Computed values

Crystal; Case; Method; Remark; Result
gas-phase dissociative ionization e⁻ + TaEtCl2 → TaCl2⁺ + C2H5 + 2 e⁻; -; B2GP-PLYP-D3(BJ)//ωB97X-D3(BJ); "not checked against measurements; a ground state's spin is unsure"; thermodynamic threshold (T = 0 K) 10.59 eV
single-layer BN stacked on polar single-layer Ga₂Se₃ with the α-In₂Se₃ structure; √7×√7 on √3×√3 cells, rotated by 11°, the polar layer strained to fit, the polar layer's dipole towards BN, which lies on its fourfold side; HSE06 on r2SCAN+rVV10 geometries; not checked against measurements; "valence band maximum relative to the vacuum above (at 0.50 of the way from Γ to K in the supercell's folded zone) -5.273 eV; proportion of the valence-band-edge state localised in layer 1 from the bottom 100 %; proportion of the valence-band-edge state localised in layer 2 from the bottom 0.00 %; E_CBM at the supercell Γ point with the upper vacuum level set to zero -3.478 eV; layer 1 character of the conduction-band minimum (bottom layer = 1) 99 %; layer 2 character of the conduction-band minimum (bottom layer = 1) 1 %"
Fe-doped polar orthorhombic ZrO₂ (Pca2₁) with Fe on 6.25% of cation sites and charge-compensating vacancies on 1.56% of O sites; fully relaxed (zero stress), one Zr₃₀Fe₂O₆₃ SQS realization, single ferroelectric domain, Voigt axes 1 ∥ long lattice vector and 3 ∥ P counted from fluorite; HSE06; not checked against measurements; "piezoelectric modulus e33 -1.15 C/m²; piezoelectric modulus e31 -1.92 C/m²; piezoelectric modulus e32 -1.74 C/m²; piezoelectric modulus e15 -0.29 C/m²; piezoelectric modulus e24 0.73 C/m²"
bare W(110) versus amorphous Si3N4 with 4.3 NH2 and 4.3 NH per nm²; "initial uptake of trichloro(cyclopentadienyl)hafnium after the inhibitor acetylacetone (enol) (100 Pa; a full layer wherever it stays), precursor at 10 Pa"; transition-state theory on r2SCAN+rVV10 (no better than guessing on published processes); "this method missed its lab check on sticking probabilities; first steps on ideal surfaces, not a film's selectivity; one patch of a glass that a learned potential made; the limits are for a further step that takes 1 s or no time; the slab has a lower form; this approach missed its lab check on selectivity; uptake on W(110) is rough"; "lower bound on log10 of the ratio of uptake rates, W(110) to Si₃N₄, at 150 °C -21.7; lower bound on log10 of the ratio of uptake rates, W(110) to Si₃N₄, at 250 °C -18.2; lower bound on log10 of the ratio of uptake rates, W(110) to Si₃N₄, at 350 °C -17.1; upper end of the range of log10(rate on W(110) / rate on Si₃N₄) for uptake at 150 °C -19.6; upper end of the range of log10(rate on W(110) / rate on Si₃N₄) for uptake at 250 °C -15.9; upper end of the range of log10(rate on W(110) / rate on Si₃N₄) for uptake at 350 °C -13.1"
parallel bilayer of SnSe2 sliding from AbC AbC to AbC BcA stacking; stacking notation starts at the bottom, capitals mark anions; r2SCAN+rVV10; -; in-plane lattice parameter a constrained to the monolayer value 3.816 Å
β-Si₃N₄(0001) (NH₂: 6.0 nm⁻², NH: 6.0 nm⁻²); "etch step (*N)2(*NH)GeF + HF(g) + H2O(g) → (*N)2GeF2···*NH2 + H2O(g) (HF adding across the Ge-N back bond (to *NH), with H2O as the proton's relay; Ge in place of the reacting Si atom), 1.50 nm² surface cell"; RPBE//r2SCAN+rVV10; r2SCAN+rVV10 missed its lab check on barriers; "E_act (adsorbed reactants → TS) 1.47 eV; transition-state energy minus the sum of the isolated reactant energies 0.85 eV; transition-state energy relative to the adsorbed products 0.60 eV; overall barrier height (greatest energy of any state above any preceding one, desorption steps included) 1.47 eV"
reaction Ti(CH3)(NH3)Cp2* → Ti(CH3)(NH2)Cp2* + H* on N/Ti-terminated TiN(100); -; rev-vdW-DF2; -; "nitrogen-hydrogen distance in the activated complex (bond being broken) 1.39 Å; transition-state imaginary-mode wavenumber with immobile slab atoms, sign dropped 1226 1/cm; q_Bader(ads) at the TS 0.06 e; change in forward activation energy on including zero-point energy -0.15 eV"
self-trapped-hole peroxide center with net charge +2 in amorphous In-Ga mixed oxide ([In]:[Ga] = 1:5); within a few Å of an O site at EV, initially d(O–Ga) = 1.86 Å and d(O–In) = 2.03, 2.13 Å; r2SCAN; "a learned potential made the glass; not checked against measurements, and a related check on crystals missed; one site in one model"; "(2+/0) CTL below the CBM 1.65 eV; (2+/0) CTL above the VBM 0.26 eV"